{"compound": "a Si vacancy near the interface of SiO2 on 4H-SiC(11-20)", "system": "0.7 Å into the 4H-SiC from interface 1, at a site bonded to 3 C + 1 O", "method": "r2SCAN meta-GGA", "remark": "one site in one model; a metastable level in HSE06; the defect moves or rebonds away from this site; includes a wider rearrangement of the stack; the same calculation in HSE06 missed its lab check", "transition level above valence band of 4H-SiC (+1/0) [eV]": 2.35}